At the DFT (r2SCAN) level, Cl3 H4 N1 Pb1 (space group R3) shows a calculated band gap Eg of 3.04 eV.

According to PBEsol+DMFT, Co1 Cs1 S2 (space group Immm) (biaxially strained by -0.75% in the (100) plane) has a calculated band gap Eg of 0.00 eV.

At the PBE0 level, Be1 Hg3 Te5 Zn1 (space group Pm) shows a calculated band gap Eg of 1.39 eV.

According to vdW-DF-cx, In1 Pd2 Sr1 (space group Pmma) (biaxially strained by +2% in the (001) plane) has a calculated band gap Eg of 0.00 eV.

At the M06-HF level, Cu2ZnSnS2Se2 (space group C2) shows a calculated band gap Eg of 6.38 eV.

According to MS-B86bl, Al2 Mo1 Ti3 (space group P3̄m1) (ε_[0001] = +1.5%, uniaxial) has a calculated band gap Eg of 0.00 eV.

At the hybrid DFT (HSE06) level, Al1 Cl4 F4 K2 Sc1 (space group I4/mmm) shows a calculated band gap Eg of 6.08 eV.

According to hybrid DFT (HSE06), Hf1 Nb1 Ni1 Ru1 (space group P4mm) has a calculated band gap Eg of 0.00 eV.